Computed values

crystal  symmetry  system  theory  electron affinity [eV]
rhombohedral MgAl2S4  R-3m, no. 166  2D form, 1 layer thick  DFT-LDA  3.56